Computed values

Q: What does PBEsol give for ordered In0.2Al0.8As0.8Sb0.2 (R3m, No. 160)?
A: The directionally averaged hole effective mass (harmonic mean) is 0.212 m0.

Task: estimate the HSE06 result for ordered AlP0.5Sb0.5 (R3m, No. 160) (uniaxial strain ∥ [0001]: +2.25%).
Answer: mean transverse strain ε_trans -0.460 %